Task: estimate the rev-vdW-DF2//r2SCAN+rVV10 result for the etch step (*Si)SiF3 + HF(g) → *SiH + SiF4(g) (HF breaking the last Si-Si back bond; once the site has reacted with 2 F2; Ge in place of one of the site's Si neighbours) on mono-F-terminated Si(100)-(2×1) (one F bonded to each dimer atom) (1.18 nm² slab cell) (remark: not checked against measurements).
Answer: adsorption energy of the reactant in the initial state, negative when bound -0.20 eV, reaction energy at infinite separation of both reactants and products -1.31 eV, energy change from the separated reactants to the products as adsorbed, desorption not included -1.63 eV and desorption energy (E_des) of the gas-phase product 0.32 eV